r²SCAN gives sodium chromate (Na2CrO4) (space group Cmcm) a K/μ of 2.03, a P-wave velocity VP of 5.12 km/s, a vt of 2.79 km/s, a Debye-averaged speed of sound of 3.11 km/s, a T_Debye of 389 K and a glass limit of κ_lat of 1.0 W/mK. r²SCAN predicts that DyPdPb (space group P-62m) (remark: metallic, and in good metals electrons carry most of the heat) has a K/μ of 2.28, a P-wave velocity VP of 3.56 km/s, a vt of 1.87 km/s, a Debye-averaged speed of sound of 2.09 km/s, a T_Debye of 221 K and a glass limit of κ_lat of 0.51 W/mK. r²SCAN+U predicts that Fe2Sc2O7 (space group Fd-3m) (remark: metallic, and in good metals electrons carry most of the heat) has a K/μ of 2.87, a P-wave velocity VP of 8.10 km/s, a vt of 3.95 km/s, a Debye-averaged speed of sound of 4.44 km/s, a T_Debye of 607 K and a glass limit of κ_lat of 1.9 W/mK. r²SCAN predicts that vanadium tetraphosphide (VP4) (space group C2/c) has a K/μ of 1.34, a P-wave velocity VP of 6.86 km/s, a vt of 4.19 km/s, a Debye-averaged speed of sound of 4.63 km/s, a T_Debye of 541 K and a glass limit of κ_lat of 1.3 W/mK.